Computed values

crystal; case; functional; remark; result
amorphous InGaZnO_x (In/Ga/Zn molar ratio 3/2/1); "O atom (bonded to 1 In, 1 Ga and 2 Zn; 2.83 Å from the defect) at an O vacancy (charge 0; the missing O was bonded to 1 In, 1 Ga and 2 Zn; nearest metals In at 1.7 Å, Zn at 1.9 Å, Zn at 2.2 Å, Ga at 2.6 Å and In at 3.6 Å)"; LAK on r2SCAN geometries; "such values missed their lab check; a learned potential made the glass; includes a lasting rearrangement of the glass"; oxygen-17 quadrupolar coupling C_Q -4.19 MHz
amorphous InGaZnO_x (In/Ga/Zn molar ratio 4/2/3); "O atom (bonded to 2 In and 1 Ga; 4.00 Å from the defect) at an O vacancy holding one H (charge -1; as H on metal; the missing O was bonded to 1 In, 1 Ga and 2 Zn; nearest metals Zn at 1.6 Å, Ga at 1.7 Å, Zn at 2.0 Å, In at 2.6 Å and Zn at 3.2 Å)"; LAK on r2SCAN geometries; "such values missed their lab check; a learned potential made the glass; it may ionize in a larger cell; metals trap two of the electrons, and in HSE06 such forms are almost never as stable as charge +1"; oxygen-17 quadrupolar coupling C_Q 4.41 MHz
amorphous InGaZnO_x (In/Ga/Zn molar ratio 1/2/1); "O atom (bonded to 2 Ga and 1 Zn; to 3 Ga and 1 Zn without the defect; 3.03 Å from the defect) at an O vacancy holding one H (charge +1; as H on metal; the missing O was bonded to 2 Ga and 1 Zn; nearest metals Ga at 1.6 Å, Zn at 2.6 Å, Ga at 2.7 Å, Ga at 2.9 Å and Ga at 3.1 Å)"; HSE06 on r2SCAN geometries; "such values missed their lab check; a learned potential made the glass"; oxygen-17 quadrupolar coupling C_Q 5.16 MHz
amorphous InGaO_x (In/Ga = 1/1); "O atom (bonded to 3 In and 1 Ga; 3.93 Å from the defect) at an O vacancy holding one H (charge -1; as H on metal; the missing O was bonded to 2 In and 1 Ga; nearest metals Ga at 1.5 Å, In at 1.8 Å, In at 2.3 Å, Ga at 3.0 Å and Ga at 3.3 Å)"; r²SCAN; "such values missed their lab check; a learned potential made the glass; it may ionize in a larger cell; metals trap two of the electrons, and in HSE06 such forms are almost never as stable as charge +1"; "oxygen-17 quadrupolar coupling C_Q 3.10 MHz; asymmetry parameter of the nuclear quadrupole interaction 0.75"
amorphous InGaZnO_x (In/Ga/Zn molar ratio 2/3/1); "O atom (bonded to 2 In and 1 Ga; 3.88 Å from the defect) at interstitial H (charge +1; as a hydroxyl; nearest metals Ga at 2.4 Å, In at 2.5 Å, Ga at 2.5 Å, Ga at 2.8 Å and Ga at 3.0 Å)"; HSE06 on r2SCAN geometries; "such values missed their lab check; a learned potential made the glass; includes a lasting rearrangement of the glass"; oxygen-17 quadrupolar coupling C_Q 4.91 MHz
amorphous InGaO_x (In/Ga = 1/2); "O atom (bonded to 2 In and 2 Ga; to 1 In and 2 Ga without the defect; 3.43 Å from the defect) at interstitial H (charge -1; as H on metal; nearest metals Ga at 1.6 Å, In at 2.1 Å, Ga at 2.8 Å, Ga at 2.8 Å and Ga at 2.8 Å)"; LAK on r2SCAN geometries; "such values missed their lab check; a learned potential made the glass; usually not the lowest form at this charge"; oxygen-17 quadrupolar coupling C_Q 4.05 MHz
amorphous InZnO_x (In/Zn = 1/3); "O atom (bonded to 1 In and 3 Zn; 3.84 Å from the defect) at two interstitial H from a split H2 (charge 0; as one H on metal and a hydroxyl; the metals nearest to either H are Zn at 1.6 Å, Zn at 2.3 Å, Zn at 2.4 Å, Zn at 2.4 Å and Zn at 2.6 Å)"; r²SCAN; "such values missed their lab check; a learned potential made the glass"; "oxygen-17 quadrupolar coupling C_Q 2.03 MHz; asymmetry parameter of the nuclear quadrupole interaction 0.74"
amorphous InGaZnO_x (In/Ga/Zn molar ratio 2/1/3); "O atom (bonded to 1 In, 1 Ga and 1 Zn; 3.80 Å from the defect) at an O vacancy with one H 2.6 Å away (charge -1; as H on metal; the missing O was bonded to 3 In and 1 Zn; the metals nearest to the vacant site are In at 1.8 Å, Zn at 2.3 Å, In at 2.3 Å, In at 2.6 Å and Zn at 2.8 Å)"; HSE06 on r2SCAN geometries; "such values missed their lab check; a learned potential made the glass; it may ionize in a larger cell; metals trap two of the electrons, and in HSE06 such forms are almost never as stable as charge +1"; oxygen-17 quadrupolar coupling C_Q -5.86 MHz
amorphous InZnO_x (In/Zn = 1/5); O atom (bonded to 2 In and 2 Zn at 1.93 to 2.30 Å), defect-free, quenched sample 6; HSE06 on r2SCAN geometries; "such values missed their lab check; a learned potential made the glass"; oxygen-17 quadrupolar coupling C_Q -2.60 MHz
amorphous InGaZnO4; "O atom (bonded to 1 In, 2 Ga and 1 Zn; 2.51 Å from the defect) at an O vacancy (charge +2; the missing O was bonded to 2 In and 2 Ga; nearest metals In at 2.2 Å, Ga at 2.3 Å, Ga at 2.4 Å, In at 2.7 Å and Ga at 3.3 Å)"; r²SCAN; "such values missed their lab check; a learned potential made the glass"; "oxygen-17 quadrupolar coupling C_Q -3.57 MHz; asymmetry parameter of the nuclear quadrupole interaction 0.76"
amorphous In-Ga-Zn oxide (In:Ga:Zn = 3:1:1); "O atom (bonded to 1 In, 1 Ga and 1 Zn; to 2 In, 1 Ga and 1 Zn without the defect; 3.05 Å from the defect) at an O vacancy (charge 0; the missing O was bonded to 2 In and 1 Ga; nearest metals In at 1.4 Å, Ga at 1.8 Å, In at 2.9 Å, In at 3.3 Å and Zn at 3.5 Å)"; LAK on r2SCAN geometries; "such values missed their lab check; a learned potential made the glass; includes a lasting rearrangement of the glass"; oxygen-17 quadrupolar coupling C_Q 5.37 MHz
amorphous Ga2O3; "O atom (bonded to 3 Ga; 2.60 Å from the defect) at interstitial H (charge -1; as H on metal; nearest metals Ga at 1.7 Å, Ga at 1.9 Å, Ga at 2.8 Å, Ga at 3.2 Å and Ga at 3.3 Å)"; LAK on r2SCAN geometries; "such values missed their lab check; a learned potential made the glass; usually not the lowest form at this charge"; oxygen-17 quadrupolar coupling C_Q 6.02 MHz
amorphous InGaZnO_x (In/Ga/Zn molar ratio 1/4/1); "O atom (bonded to 1 In, 1 Ga and 2 Zn; to 1 In, 1 Ga and 1 Zn without the defect; 2.27 Å from the defect) at interstitial H (charge -1; as H on metal; nearest metals Ga at 1.7 Å, Ga at 1.8 Å, Ga at 2.6 Å, Zn at 2.7 Å and In at 3.1 Å)"; LAK on r2SCAN geometries; "such values missed their lab check; a learned potential made the glass; usually not the lowest form at this charge"; oxygen-17 quadrupolar coupling C_Q 3.42 MHz
amorphous GaZnO_x (Ga/Zn = 1/5); "O atom (bonded to 4 Zn; 2.49 Å from the defect) at an O vacancy holding one H (charge +1; as H on metal; the missing O was bonded to 1 Ga and 2 Zn; nearest metals Zn at 1.7 Å, Zn at 1.8 Å, Ga at 2.9 Å, Zn at 3.0 Å and Zn at 3.5 Å)"; r²SCAN; "such values missed their lab check; a learned potential made the glass"; "oxygen-17 quadrupolar coupling C_Q 3.94 MHz; asymmetry parameter of the nuclear quadrupole interaction 0.68"
amorphous InZnO_x (In/Zn = 1/2); "O atom (neighbours Zn at 1.97 Å (which has 4 O), Zn at 2.01 Å (4 O), In at 2.09 Å (5 O), In at 2.24 Å (5 O); 2.53 Å from the defect) at an O vacancy with one H 2.4 Å away (charge -1; as H on metal; the missing O was bonded to 2 In and 2 Zn; the metals nearest to the vacant site are In at 1.8 Å, Zn at 2.2 Å, In at 2.4 Å, Zn at 2.4 Å and Zn at 3.5 Å)"; LAK on r2SCAN geometries; "such values missed their lab check; a learned potential made the glass; it may ionize in a larger cell; metals trap two of the electrons, and in HSE06 such forms are almost never as stable as charge +1"; "oxygen-17 quadrupolar coupling C_Q 1.39 MHz; asymmetry parameter of the nuclear quadrupole interaction 0.19"
amorphous InZnO_x (In/Zn = 5/1); O atom (bonded to 3 In and 1 Zn at 2.11 to 2.19 Å), defect-free, quenched sample 6; HSE06 on r2SCAN geometries; "such values missed their lab check; a learned potential made the glass"; oxygen-17 quadrupolar coupling C_Q 1.56 MHz
amorphous InGaZnO_x (In/Ga/Zn molar ratio 2/1/2); O atom (bonded to 1 Ga and 3 Zn at 1.89 to 2.22 Å), defect-free, quenched sample 6; HSE06 on r2SCAN geometries; "such values missed their lab check; a learned potential made the glass"; oxygen-17 quadrupolar coupling C_Q -2.08 MHz
amorphous InGaZnO_x (In/Ga/Zn molar ratio 2/1/1); "O atom (bonded to 2 In and 1 Zn; 3.45 Å from the defect) at an O vacancy holding one H (charge -1; as H on metal; the missing O was bonded to 1 In, 1 Ga and 1 Zn; nearest metals Ga at 1.5 Å, In at 1.9 Å, Zn at 2.4 Å, Ga at 3.4 Å and Ga at 3.6 Å)"; HSE06 on r2SCAN geometries; "such values missed their lab check; a learned potential made the glass; it may ionize in a larger cell; metals trap two of the electrons, and in HSE06 such forms are almost never as stable as charge +1"; oxygen-17 quadrupolar coupling C_Q 4.71 MHz
amorphous In-Ga oxide (In:Ga = 1:5); O atom (bonded to 3 Ga at 1.84 to 1.97 Å), defect-free, quenched sample 3; HSE06 on r2SCAN geometries; "such values missed their lab check; a learned potential made the glass"; oxygen-17 quadrupolar coupling C_Q 5.46 MHz
amorphous InGaZnO_x (In/Ga/Zn molar ratio 1/1/2); "O atom (bonded to 1 In, 1 Ga and 1 Zn; to 2 In, 1 Ga and 1 Zn without the defect; 2.58 Å from the defect) at an O vacancy (charge +2; the missing O was bonded to 1 Ga and 3 Zn; nearest metals Zn at 2.1 Å, Zn at 2.3 Å, Ga at 2.9 Å, Zn at 2.9 Å and Zn at 3.4 Å)"; HSE06 on r2SCAN geometries; "such values missed their lab check; a learned potential made the glass"; oxygen-17 quadrupolar coupling C_Q 3.89 MHz
amorphous In-Ga-Zn oxide (In:Ga:Zn = 5:1:3); "O atom (bonded to 1 In and 2 Zn; 3.34 Å from the defect) at an O vacancy with one H 3.8 Å away (charge -1; as H on metal; the missing O was bonded to 1 Ga and 2 Zn; the metals nearest to the vacant site are In at 1.6 Å, In at 1.8 Å, Zn at 1.9 Å, Zn at 3.5 Å and In at 3.6 Å)"; LAK on r2SCAN geometries; "such values missed their lab check; a learned potential made the glass; it may ionize in a larger cell; metals trap two of the electrons, and in HSE06 such forms are almost never as stable as charge +1"; oxygen-17 quadrupolar coupling C_Q 2.53 MHz
amorphous InGaZnO_x (In/Ga/Zn molar ratio 10/1/1); "O atom (neighbours In at 2.06 Å (which has 5 O), In at 2.09 Å (6 O), In at 2.09 Å (6 O); 2.95 Å from the defect) at an O vacancy (charge 0; the missing O was bonded to 4 In; nearest metals In at 1.7 Å, In at 2.0 Å, In at 2.5 Å, In at 2.9 Å and Zn at 3.7 Å)"; HSE06 on r2SCAN geometries; "such values missed their lab check; a learned potential made the glass"; "oxygen-17 quadrupolar coupling C_Q 5.21 MHz; asymmetry parameter of the nuclear quadrupole interaction 0.71"
amorphous InGaO_x (In/Ga = 3/1); "O atom (bonded to 3 In; to 4 In without the defect; 2.73 Å from the defect) at an O vacancy with one H 3.2 Å away (charge -1; as H on metal; the missing O was bonded to 4 In; the metals nearest to the vacant site are In at 1.8 Å, In at 1.8 Å, In at 2.4 Å, In at 3.8 Å and In at 3.8 Å)"; HSE06 on r2SCAN geometries; "such values missed their lab check; a learned potential made the glass; metals trap two of the electrons, and in HSE06 such forms are almost never as stable as charge +1"; oxygen-17 quadrupolar coupling C_Q 5.24 MHz
amorphous InGaO_x (In/Ga = 2/1); O atom (bonded to 1 In and 2 Ga at 1.98 to 2.05 Å), defect-free, quenched sample 8; r²SCAN; "such values missed their lab check; a learned potential made the glass"; "oxygen-17 quadrupolar coupling C_Q 5.24 MHz; asymmetry parameter of the nuclear quadrupole interaction 0.51"
amorphous In-Zn oxide (In:Zn = 1:1); "O atom (bonded to 4 In; 2.83 Å from the defect) at an O vacancy (charge +2; the missing O was bonded to 2 In and 2 Zn; nearest metals Zn at 2.1 Å, In at 2.3 Å, Zn at 2.5 Å, In at 3.0 Å and In at 3.6 Å)"; HSE06 on r2SCAN geometries; "such values missed their lab check; a learned potential made the glass; includes a lasting rearrangement of the glass"; oxygen-17 quadrupolar coupling C_Q -1.43 MHz
amorphous InGaZnO_x (In/Ga/Zn molar ratio 3/1/2); "O atom (bonded to 3 In and 1 Zn; 3.99 Å from the defect) at an O vacancy (charge +2; the missing O was bonded to 2 In and 1 Zn; nearest metals Zn at 2.2 Å, In at 2.6 Å, In at 2.6 Å, Zn at 2.9 Å and In at 3.1 Å)"; HSE06 on r2SCAN geometries; "such values missed their lab check; a learned potential made the glass"; oxygen-17 quadrupolar coupling C_Q -2.09 MHz
amorphous InGaZnO_x (In/Ga/Zn molar ratio 1/3/2); "O atom (bonded to 1 In and 2 Ga; 3.67 Å from the defect) at an O vacancy (charge 0; the missing O was bonded to 1 In and 2 Ga; nearest metals Ga at 1.6 Å, Ga at 1.8 Å, In at 2.5 Å, Ga at 3.0 Å and Zn at 3.2 Å)"; r²SCAN; "such values missed their lab check; a learned potential made the glass"; "oxygen-17 quadrupolar coupling C_Q 4.84 MHz; asymmetry parameter of the nuclear quadrupole interaction 0.26"
amorphous GaZnO_x (Ga/Zn = 2/1); "O atom (bonded to 2 Ga and 1 Zn; 3.46 Å from the defect) at interstitial H (charge -1; as H on metal; nearest metals Ga at 1.6 Å, Zn at 1.8 Å, Ga at 2.9 Å, Ga at 3.2 Å and Zn at 3.2 Å)"; LAK on r2SCAN geometries; "such values missed their lab check; a learned potential made the glass; usually not the lowest form at this charge"; oxygen-17 quadrupolar coupling C_Q 4.65 MHz
amorphous GaZnO_x (Ga/Zn = 1/2); "O atom (bonded to 2 Ga and 1 Zn; 2.99 Å from the defect) at an O vacancy holding one H (charge +1; as H on metal; the missing O was bonded to 1 Ga and 3 Zn; nearest metals Ga at 1.8 Å, Zn at 2.3 Å, Zn at 2.4 Å, Zn at 2.5 Å and Zn at 3.6 Å)"; r²SCAN; "such values missed their lab check; a learned potential made the glass"; "oxygen-17 quadrupolar coupling C_Q 5.90 MHz; asymmetry parameter of the nuclear quadrupole interaction 0.37"
amorphous GaZnO_x (Ga/Zn = 5/1); O atom (bonded to 2 Ga and 1 Zn at 1.84 to 2.02 Å), defect-free, quenched sample 8; r²SCAN; "such values missed their lab check; a learned potential made the glass"; "oxygen-17 quadrupolar coupling C_Q 4.94 MHz; asymmetry parameter of the nuclear quadrupole interaction 0.58"
amorphous In-Ga-Zn oxide (In:Ga:Zn = 5:1:6); "O atom (bonded to 3 In and 1 Zn; 3.26 Å from the defect) at an O vacancy (charge 0; the missing O was bonded to 3 In and 1 Zn; nearest metals Zn at 1.6 Å, In at 2.1 Å, In at 2.3 Å, In at 2.8 Å and In at 2.9 Å)"; HSE06 on r2SCAN geometries; "such values missed their lab check; a learned potential made the glass"; oxygen-17 quadrupolar coupling C_Q -1.84 MHz
amorphous GaZnO_x (Ga/Zn = 1/1); "O atom (bonded to 2 Ga and 1 Zn; 2.42 Å from the defect) at interstitial H (charge +1; as a hydroxyl; nearest metals Ga at 2.4 Å, Zn at 2.7 Å, Ga at 2.8 Å, Zn at 2.8 Å and Ga at 3.4 Å)"; HSE06 on r2SCAN geometries; "such values missed their lab check; a learned potential made the glass"; oxygen-17 quadrupolar coupling C_Q 5.14 MHz